Computed values

francium zinc cadmium arsenide (Fr₂ZnCdAs₂) [P6̄m2], SL with (m, n) = (2, 2) by PBEsol -> formation energy -0.32 eV atom⁻¹
Sc3BiSeS [Pmmm], 1 + 1 superlattice by SevenNet-l3i5 (machine-learned potential) -> formation energy -1.34 eV atom⁻¹
CuAuSn intermetallic [I4/mmm] by optB88-vdW (remark: doubtful: it includes the strain energy of another functional's geometry) -> formation energy -0.09 eV atom⁻¹
titanium vanadium boride (TiVB₂) [Pmc2₁], SL with (m, n) = (1, 1) by MACE-MPA-0 (machine-learned potential) -> formation energy -0.85 eV atom⁻¹